Computed values

sulvanite Cu₃NbS₄ (space group P4̄3m, No. 215), temperature: 300, doping: 20
functional: scattering in proportion to the density of states in r2SCAN with spin-orbit coupling
Seebeck coefficient with 10²⁰ electrons per cm³ at 300 K, with scattering in proportion to the density of states: -184 μV/K
Seebeck coefficient with 10²⁰ holes per cm³ at 300 K, with scattering in proportion to the density of states: 110 μV/K